{"formula": "Sc2CuN", "sg": "R-3m", "xc": "DFT (r2SCAN)", "shear modulus G [GPa]": 65, "Young's modulus [GPa]": 165}
{"formula": "LiMgMn2GeAs", "sg": "No. 99", "xc": "DFT (r2SCAN)", "shear modulus G [GPa]": 35, "Young's modulus [GPa]": 88}
{"formula": "MnTiO4", "sg": "No. 65", "xc": "r²SCAN+U", "shear modulus G [GPa]": 124, "Young's modulus [GPa]": 318}
{"formula": "LiAgIn2Te4", "sg": "No. 7", "xc": "DFT (r2SCAN)", "shear modulus G [GPa]": 13, "Young's modulus [GPa]": 33}
{"formula": "BaCu2O4", "sg": "Cmmm", "xc": "DFT (r2SCAN)", "shear modulus G [GPa]": 29, "Young's modulus [GPa]": 76}
{"formula": "Ba4GeSb4", "sg": "P-43n", "xc": "r²SCAN+rVV10", "shear modulus G [GPa]": 19, "Young's modulus [GPa]": 47}
{"formula": "Li3NbO4", "sg": "No. 31", "xc": "DFT (r2SCAN)", "shear modulus G [GPa]": 31, "Young's modulus [GPa]": 79}
{"formula": "Ru2TaIn", "sg": "No. 225", "xc": "r²SCAN+rVV10", "shear modulus G [GPa]": 128, "Young's modulus [GPa]": 329}
{"formula": "CoNi5Si2", "sg": "No. 123", "xc": "DFT (r2SCAN)", "shear modulus G [GPa]": 129, "Young's modulus [GPa]": 327}
{"formula": "FeTi3Nb2O12", "sg": "No. 53", "xc": "r²SCAN+U", "shear modulus G [GPa]": 87, "Young's modulus [GPa]": 226}
{"formula": "GeO2", "sg": "No. 87", "xc": "r²SCAN+U", "shear modulus G [GPa]": 61.6, "Young's modulus [GPa]": 162, "observed": "GeO2 (amorphous): Young's modulus = 43.1 GPa; GeO2 (tetragonal, P42/mnm): shear modulus = 150 GPa (isotropic average)"}
{"formula": "Fe3Co2NiSi2", "sg": "No. 115", "xc": "DFT (r2SCAN)", "shear modulus G [GPa]": 96, "Young's modulus [GPa]": 249}
{"formula": "Si6As8Se3", "sg": "No. 157", "xc": "r²SCAN+D4", "shear modulus G [GPa]": 20, "Young's modulus [GPa]": 48}
{"formula": "CaSc2Se4", "sg": "No. 10", "xc": "r²SCAN+rVV10", "shear modulus G [GPa]": 35, "Young's modulus [GPa]": 86}
{"formula": "HgCdSi2As4", "sg": "No. 82", "xc": "DFT (r2SCAN)", "shear modulus G [GPa]": 35, "Young's modulus [GPa]": 89}
{"formula": "LaAsO", "sg": "No. 141", "xc": "DFT (r2SCAN)", "shear modulus G [GPa]": 38, "Young's modulus [GPa]": 98}